DFT results

According to r2SCAN on HSE06 geometries, Pt at the Ga position in alpha-gallium mononitride (charge +1, spin 1, about Cs symmetry) (remark: the ground state is unsure) has a total spin-up minus spin-down population of the Ga atoms of 0.07 electrons, a total spin-up minus spin-down population of the N atoms of 1.04 electrons and a total spin-up minus spin-down population of the Pt atoms of 0.89 electrons.
According to r2SCAN on HSE06 geometries, Ir at the Ga position in β-gallium sesquioxide (charge +2, spin 1, on the Ga site with 6 O at a mean 2.00 Å, about Cs symmetry) has a total spin-up minus spin-down population of the Ga atoms of 0.02 electrons, a total spin-up minus spin-down population of the Ir atoms of 1.11 electrons and a total spin-up minus spin-down population of the O atoms of 0.87 electrons.